Hf_Si near the interface of amorphous SiO2 capped with orthorhombic Hf0.5Zr0.5O2(100), 6.0 Å into the amorphous SiO2 from interface 2, at a site bonded to 4 O | DFT-r2SCAN (remark: one site in one model; shallow levels aren't counted) | stable charge across the gap of orthorhombic Hf0.5Zr0.5O2 0.00 e